First-principles data

SiO₂(101) surface in the α-cristobalite phase with a silanol number of 4.9 OH/nm² (single silanols), etch step (*O)HfF3 + HF(g) → *OH + HfF4(g) (HF breaking the last Hf-O back bond; once the site has reacted with 2 HF; Hf in place of the reacting Si atom; the site also has a dative bond to *OH), 1.63 nm² cell; transition-state theory on r2SCAN+rVV10 (remark: this method missed its lab check on barriers; the products lie above the transition state; the reference surface relaxed to a lower form); log10 of the rate of crossing the barrier in s⁻¹ (from the gas at 1 Torr, per free site, 250 °C) 3.3; log10 of the rate of crossing the barrier in s⁻¹ (from the gas at 1 Torr, per free site, 600 °C) 2.6; log10 of the rate constant of crossing the barrier in s⁻¹ (from the adsorbed state, 25 °C) 2.9; log10 of the rate constant of crossing the barrier in s⁻¹ (from the adsorbed state, 250 °C) 6.6; log10 of the rate constant of crossing the barrier in s⁻¹ (from the adsorbed state, 600 °C) 8.5
otherwise hydrogen-covered silicon (110) surface, reaction H2O(g) → OH* + H* (dissociative adsorption) at two bonded surface atoms (bare Si and bare Si), 1.25 nm² cell; transition-state theory on HSE06-D3(BJ)//r2SCAN+rVV10 with a ωB97M-V cluster correction (remark: r2SCAN+rVV10 missed its lab check on barriers); log10 of the rate of crossing the barrier in s⁻¹ (from the gas at 1 Torr, per free site, 400 °C) 4.0; log10 of the rate of crossing the barrier in s⁻¹ (from the gas at 1 Torr, per free site, 600 °C) 3.6; log10 of the rate of crossing the barrier in s⁻¹ (from the gas at 1 Torr, per free site, 800 °C) 3.4; log10 of the rate of crossing the barrier in s⁻¹ (from the gas at 1 Torr, per free site, 1000 °C) 3.3; log10 of the rate constant of crossing the barrier in s⁻¹ (from the adsorbed state, 400 °C) 8.3; log10 of the rate constant of crossing the barrier in s⁻¹ (from the adsorbed state, 600 °C) 9.3
H/Si₀.₅Ge₀.₅(100)-(2×1) at a coverage of one H on each dimer atom, etch step (*Ge)(*Si)Si(OH)2 + H2O(g) → (*Ge)Si(OH)3 + *SiH (H2O breaking the Si-Si back bond; once the site has reacted with 1 H2O), at the Si that starts bonded to O at 1.64, O at 1.65, Si at 2.36 and Ge at 2.41 Å, whose 2.36 Å bond breaks, 1.22 nm² cell; transition-state theory on r2SCAN+rVV10 (remark: this method missed its lab check on barriers; one random arrangement of the alloy); log10 of the rate of crossing the barrier in s⁻¹ (from the gas at 1 Torr, per free site, 25 °C) -12.6; log10 of the rate of crossing the barrier in s⁻¹ (from the gas at 1 Torr, per free site, 250 °C) -6.5; log10 of the rate of crossing the barrier in s⁻¹ (from the gas at 1 Torr, per free site, 600 °C) -3.1; log10 of the rate constant of crossing the barrier in s⁻¹ (from the adsorbed state, 25 °C) -9.8; log10 of the rate constant of crossing the barrier in s⁻¹ (from the adsorbed state, 250 °C) -0.5; log10 of the rate constant of crossing the barrier in s⁻¹ (from the adsorbed state, 600 °C) 4.4
H-covered, 2×2-reconstructed InP(001) surface, reaction InCH3(g) + H* → InH(CH3)* (insertion in a surface bond) at a surface P atom, one H on each dimer, 1.39 nm² cell; transition-state theory on rev-vdW-DF2//r2SCAN+rVV10 (remark: not checked against measurements; a lower path may exist); log10 of the rate of crossing the barrier in s⁻¹ (from the gas at 1 Torr, per free site, 400 °C) 2.6; log10 of the rate of crossing the barrier in s⁻¹ (from the gas at 1 Torr, per free site, 550 °C) 2.8; log10 of the rate of crossing the barrier in s⁻¹ (from the gas at 1 Torr, per free site, 700 °C) 2.9; log10 of the rate constant of crossing the barrier in s⁻¹ (from the adsorbed state, 400 °C) 8.6; log10 of the rate constant of crossing the barrier in s⁻¹ (from the adsorbed state, 550 °C) 9.5; log10 of the rate constant of crossing the barrier in s⁻¹ (from the adsorbed state, 700 °C) 10.2
4H-SiC(0001) with bilayer steps and an adsorbed H layer, reaction CH3(g) + H* → CH4(g) (abstraction by a radical) at a surface C atom at a step's edge, 2.62 nm² cell; transition-state theory on ωB97M-V//r2SCAN+rVV10 with a CCSD(T) cluster correction (remark: r2SCAN+rVV10 missed its lab check on barriers); log10 of the rate of crossing the barrier in s⁻¹ (from the gas at 1 Torr, per free site, 1100 °C) 2.1; log10 of the rate of crossing the barrier in s⁻¹ (from the gas at 1 Torr, per free site, 1350 °C) 2.5; log10 of the rate of crossing the barrier in s⁻¹ (from the gas at 1 Torr, per free site, 1600 °C) 2.8
AlN(101̄0) surface terminated by one NH₂ per top-layer Al and one H per top-layer N, reaction N-H* + SiH2Cl2 → N-SiH2Cl* + HCl (first ligand exchange), 0.93 nm² cell; transition-state theory on RPBE//r2SCAN+rVV10 (remark: r2SCAN+rVV10 missed its lab check on barriers; a barrierless path may exist; a higher saddle may lie on the way; the saddle may be that of another motion); log10 of the rate of crossing the barrier in s⁻¹ (from the gas at 1 Torr, per free site, 100 °C) -15.5; log10 of the rate of crossing the barrier in s⁻¹ (from the gas at 1 Torr, per free site, 200 °C) -12.1; log10 of the rate of crossing the barrier in s⁻¹ (from the gas at 1 Torr, per free site, 300 °C) -9.8; log10 of the rate of crossing the barrier in s⁻¹ (from the gas at 1 Torr, per free site, 400 °C) -8.2
uncovered Rh(111) surface, reaction H2O → OH* + H* (dissociative adsorption), 0.99 nm² cell; transition-state theory on RPBE//r2SCAN+rVV10 (remark: r2SCAN+rVV10 missed its lab check on barriers; its electronic state is in doubt; r2SCAN+rVV10's magnetism here may be an artefact); log10 of the rate of crossing the barrier in s⁻¹ (from the gas at 1 Torr, per free site, 100 °C) -8.2; log10 of the rate of crossing the barrier in s⁻¹ (from the gas at 1 Torr, per free site, 200 °C) -5.9; log10 of the rate of crossing the barrier in s⁻¹ (from the gas at 1 Torr, per free site, 300 °C) -4.4; log10 of the rate of crossing the barrier in s⁻¹ (from the gas at 1 Torr, per free site, 400 °C) -3.2
β-Si3N4(0001) with 6.0 NH2 and 6.0 NH per nm², reaction N-SiH2Cl* + NH2 → N-SiHCl* + NH3 (hydrogen abstraction by a radical; following N-H* + SiH2Cl2 → N-SiH2Cl* + HCl; the grafted Si is bonded to one NH of the surface), 1.50 nm² cell; transition-state theory on HSE06-D3(BJ)//r2SCAN+rVV10 with a CCSD(T) cluster correction (remark: not checked against measurements); log10 of the rate of crossing the barrier in s⁻¹ (from the gas at 1 Torr, per free site, 100 °C) 1.8; log10 of the rate of crossing the barrier in s⁻¹ (from the gas at 1 Torr, per free site, 200 °C) 2.1; log10 of the rate of crossing the barrier in s⁻¹ (from the gas at 1 Torr, per free site, 300 °C) 2.3; log10 of the rate of crossing the barrier in s⁻¹ (from the gas at 1 Torr, per free site, 400 °C) 2.5; log10 of the rate constant of crossing the barrier in s⁻¹ (from the adsorbed state, 100 °C) 8.6; log10 of the rate constant of crossing the barrier in s⁻¹ (from the adsorbed state, 200 °C) 9.3